When Y_1 on monolayer MoS<sub>2</sub> is calculated with r²SCAN+rVV10, the d<sub>min</sub>(adatom–S) at the saddle point of the lowest-energy hopping path is 2.36 angstrom, the h<sub>TS</sub> of the easiest hop (zero at the clean surface's outermost atom) is 1.49 angstrom, the Bader charge at the transition state of the lowest-barrier hop is 1.67 e and the magnitude of the adatom's Hirshfeld spin moment at the transition state of the lowest-barrier hop is 0.30 μB.